Simulation summary

Ta4N3 (I4/mmm), dissolved Ru, an ordered alloy, rich limits set by the pure elements or spontaneous vacancies, ignoring other compounds by optB86b-vdW on r2SCAN geometries (remark: the same calculation in r2SCAN missed its lab check) → equilibrium activation energy Q for diffusion via Ta vacancies in the Ta-rich limit, measured from its lowest-energy site 4.29 eV, equilibrium activation energy for diffusion by the Ta vacancy mechanism, relative to its most stable site (N-rich limit) 3.49 eV
hexagonal TaSi2 (tantalum silicide) (P6_222), Mo solute, rich conditions defined by equilibrium with the elemental solids or by vacancy formation energies falling to zero, other intermetallic or compound phases disregarded by optB86b-vdW on r2SCAN geometries (remark: the same calculation in r2SCAN missed its lab check; this route is in doubt) → equilibrium activation energy Q for diffusion via Ta vacancies in the Ta-rich limit, measured from its lowest-energy site 8.46 eV, equilibrium activation energy for diffusion by the Ta vacancy mechanism, relative to its most stable site (Si-rich limit) 7.10 eV